First-principles data

DFT-LDA predicts that Er-doped wurtzite GaN with Er on 50% of cation sites (stress-free, one quasi-random Ga24Er24N48 cell) (remark: the same calculation in r2SCAN+rVV10 missed its lab check) has an optical permittivity perpendicular to c of 6.55 and an optical permittivity along c of 6.73.